crystal	space group	system	functional	remark	hole mass (harmonic mean over directions) [m_e]
BiRhBr6	C2, #5	2D form, layer count 2	r2SCAN+rVV10	doubtful	3.863